Computed values

Ru₂YbO₆ [P3̄1m, No. 162]; DFT (r2SCAN); average QTAIM atomic volume of Yb: 12.8 Å³; average QTAIM atomic volume of Ru: 10.1 Å³; average QTAIM atomic volume of O: 12.6 Å³
In₃Pt₅ [Cmmm, No. 65]; DFT (r2SCAN); average QTAIM atomic volume of Pt: 18.8 Å³; average QTAIM atomic volume of In: 13.8 Å³
MnU₃Sb₅ [P6₃/mcm, No. 193]; DFT (r2SCAN); average QTAIM atomic volume of U: 22.8 Å³; average QTAIM atomic volume of Mn: 13.7 Å³; average QTAIM atomic volume of Sb: 29.8 Å³
RbSiH₅ [Ima2, No. 46]; DFT (r2SCAN); average QTAIM atomic volume of Rb: 27.5 Å³; average QTAIM atomic volume of Si: 5.2 Å³; average QTAIM atomic volume of H: 11.6 Å³